Simulation summary

Crystal	System	Theory	Distance from the Ti atom to its nearest neighbour, O (charge +1) [Å]	Distance from the Ti atom to its nearest neighbour, O (charge 0) [Å]
rhombohedral perovskite AlLaO₃	Tiᵢ center	r²SCAN	2.00	2.02